According to r2SCAN+rVV10, the reaction Ru(tmm)(CO)3 → Ru(tmm)(CO)2* + CO (Ru(tmm)(CO)3 = tricarbonyl(trimethylenemethane)ruthenium) at a full inhibitor layer of butylphosphonic acid (bound by BuPO3H2 + OH* → PC4H10O3* + H2O; 3.4 per nm²) on OH-terminated amorphous SiO2 (4.1 OH nm⁻²) (in-plane cell area 1.45 nm²) (remark: not checked against measurements; from a constrained structure, not a true saddle; one patch of a glass that a learned potential made; the slab has a lower form) has a transition-state energy (relative to the separated reactants) of 3.02 eV, an activation barrier (from the adsorbed state) of 3.79 eV and a shift of the transition-state energy by the inhibitor (inhibited less uninhibited surface, each at its best site) of 1.99 eV.